Calculated properties

Calculations on Ir2Pt6BeSi3 (201) in Cmmm, no. 65 with r2SCAN yield a surface energy γ of 2.20 J/m2.
With r2SCAN, we obtain for the (221) surface of Ge3SiO8 in Cmmm a surface energy γ of 1.39 J/m2.
Calculations on PbS3 (102) in P21/m, no. 11 with r2SCAN+rVV10 yield a surface energy γ of 0.25 J/m2.
With r2SCAN, we obtain for Mo3B2 (211) in P4/mbm, no. 127 a surface energy γ of 2.85 J/m2.
Calculations on AgCuHgGeTe4 (102) in I-4, no. 82 with r2SCAN+rVV10 yield a surface energy γ of 0.42 J/m2.
With r2SCAN, we obtain for the (013) surface of Fe2Pd in Immm a surface energy γ of 1.84 J/m2.
With r2SCAN, we obtain for RbSnBi (110) in I-42d, no. 122 a surface energy γ of 0.19 J/m2.
Calculations on Li2CdAl (331) in F-43m, no. 216 with r2SCAN yield a surface energy γ of 0.86 J/m2.